DFT results

When AgScS2 (space group C2/m) is calculated with r2SCAN + spin-orbit coupling, the valence-band spin splitting is 0.00 meV, the spin-splitting coefficient α_VB is 0.00 eV Å, the CB spin splitting is 0.00 meV and the spin-splitting parameter α of the conduction band is 0.00 eV Å. When CaAgAl (space group Pnma) is calculated with r2SCAN, the elastic stiffness C11 is 90.1 GPa, the elastic stiffness C12 is 27.0 GPa, the elastic stiffness C13 is 48.9 GPa, the elastic stiffness C22 is 102 GPa, the elastic stiffness C23 is 50.7 GPa and the elastic stiffness C33 is 78.1 GPa. When MnNbO4 (space group I-4m2) is calculated with HSE06, the calculated direct band gap is 2.10 eV. When Ni3SrB (space group Imma, #74) is calculated with r2SCAN, the ε″ (interband, 3 eV) is 8.4 and the ε″ (interband, 5 eV) is 5.3. We ran r2SCAN on AuTa4C3 (space group P63/mmc, #194) and found that its reflectivity (450 nm) is 55 %, its reflectivity (550 nm) is 56 %, its reflectivity (633 nm) is 55 % and its reflectivity (650 nm) is 56 %. We ran r2SCAN+U on LuCoC2O6 (space group R-3, #148) and found that its electron density-of-states effective mass is 1.0 m_0, its conduction-band effective DOS at 300 K is 2.5e+19 cm^-3, its splitting between the lowest CB and the next like-spin CB is 0.33 eV, its m_h* (DOS) is 33 m_0, its effective density of states in the valence band at 300 K is 4.8e+21 cm^-3 and its splitting between the top valence band and the next same-spin band is 0.00 eV. When RhIr5 (space group P4/mmm) is calculated with r2SCAN, the bulk modulus B is 363 GPa. When IrZr6Sb2 (space group P-62m, #189) is calculated with r2SCAN, the calculated band gap E_g is 0.00 eV.